Computed values

Formula  Symmetry  Method  Remark  Mixing energy relative to Hf₂Ni₂Sn and Hf₂Ni₂Al in the P4/mbm structure [meV atom⁻¹]
Hf₄Ni₄AlSn  P4/m  r²SCAN  doubtful: it includes the strain energy of another functional's geometry  -9.336